Compound	Space group	System	Method	Work function [eV]	experiment
delta-tungsten mononitride(11-20)	-	7.1 Å film	DFT-PBEsol	4.6	WN (phase not stated): work function = 5 eV (capacitor top electrode material)
ordered Ga0.8Al0.2As(100)	I-4	4.5 Å film	DFT-PBE	4.7	-
S1 Te2 Zr3(10-10)	R32	3.7 Å film	DFT-PBE	4.1	-
ordered Hf0.5Ti0.5Si(010)	Pmc21	15.4 Å film	r²SCAN+D3(BJ)-ATM+SOC	4.0	-